1. rhombohedral Al₄ZnBaSi₂ (space group No. 160): r2SCAN density 3.41 g/cm³, energy above competing phases 140 meV/atom, cohesive energy 3.50 eV/atom, states at Fermi level 0.23 per eV per atom
2. cubic Au₃Y₃Sb₄ (space group No. 220): r2SCAN density 9.19 g/cm³, energy above competing phases -44 meV/atom, cohesive energy 4.21 eV/atom; vs experiment: density 9.35 g/cm³ (directly measured density)
3. monoclinic TiTb₁₈Pb₈I₁₈ (space group No. 8): r2SCAN+rVV10 density 7.18 g/cm³, energy above competing phases 52 meV/atom, states at Fermi level 0.21 per eV per atom
4. orthorhombic Sn₃Cd₅Ge₂N₁₀ (space group No. 33): r2SCAN density 6.86 g/cm³, energy above competing phases 75 meV/atom
5. tetragonal Ga₂ZnPt₂K (space group No. 129): r2SCAN+rVV10 density 8.60 g/cm³, energy above competing phases 70 meV/atom, cohesive energy 3.95 eV/atom, states at Fermi level 0.28 per eV per atom
6. Bi3Ga5O12 (space group P1): r2SCAN density 7.38 g/cm³, energy above competing phases 12 meV/atom, cohesive energy 4.55 eV/atom
7. trigonal PbBAsO₅ (space group No. 144): r2SCAN density 6.04 g/cm³, energy above competing phases 3 meV/atom, cohesive energy 5.05 eV/atom; vs experiment: PbBAsO5 (phase not stated): density 6.098 g/cm³ (single crystal, X-ray density)
8. monoclinic Ga₄Sc₂O₉ (space group No. 12): r2SCAN density 5.00 g/cm³, energy above competing phases 5 meV/atom, cohesive energy 5.67 eV/atom
9. monoclinic Li₂H₄TeO₆ (space group No. 15): r2SCAN+rVV10 density 3.75 g/cm³, energy above competing phases -12 meV/atom, cohesive energy 3.91 eV/atom
10. 4H-silicon carbide: r2SCAN+rVV10 density 3.23 g/cm³, energy above competing phases -318 meV/atom, cohesive energy 6.59 eV/atom; vs experiment: density 3.16 g/cm³ (4H); SiC (phase not stated): cohesive energy 1230 kJ/mol
11. triclinic Mo₂Nb₉C₉ (space group No. 2): r2SCAN density 7.79 g/cm³, energy above competing phases 28 meV/atom, cohesive energy 7.46 eV/atom, states at Fermi level 0.33 per eV per atom
12. Ba2SrMgTa2O9 (space group P-3m1): r2SCAN density 7.36 g/cm³, energy above competing phases 5 meV/atom, cohesive energy 6.58 eV/atom
13. Ag2MnCrSe4 (space group R3m): r2SCAN density 6.17 g/cm³, energy above competing phases 31 meV/atom, cohesive energy 3.36 eV/atom, states at Fermi level 0.31 per eV per atom
14. tetragonal Ni₃YP₃ (space group No. 139): PBEsol density 5.98 g/cm³, energy above competing phases 61 meV/atom, states at Fermi level 0.51 per eV per atom
15. orthorhombic NiCoNbTiSi₂ (space group No. 26): r2SCAN density 6.66 g/cm³, energy above competing phases 0 meV/atom, cohesive energy 5.75 eV/atom, states at Fermi level 0.16 per eV per atom
16. NbSbS2 (space group P-6m2): r2SCAN+rVV10 density 5.56 g/cm³, energy above competing phases 26 meV/atom, cohesive energy 4.82 eV/atom, states at Fermi level 0.17 per eV per atom